DFT results

* Co2Fe7(0001) surface [#164], 14.6-Å-thick slab: r²SCAN+rVV10 N(E) within ~0.2 eV of EF 0.504 states/eV per atom, degree of spin polarisation around EF -48.66 %, max. atomic spin moment ms 3.048 μ_B
* TiNbC2 [P4/mmm]: optB88-vdW N(E) within ~0.2 eV of EF 0.332 states/eV per atom, Fermi-surface average of vF 6.218 10⁵ m/s
* LaYCu2Si2 [P-3m1], (11-20) surface, 8.3 Å film: AM05 (remark: doubtful: the cells may differ in a second way, such as a distortion that only some of them made, so their differences needn't come from the stated change) N(E) within ~0.2 eV of EF 0.422 states/eV per atom
* Cu2Te [#63], 2D sheet, 1L nanosheet: r²SCAN+rVV10 N(E) within ~0.2 eV of EF 0.467 states/eV per atom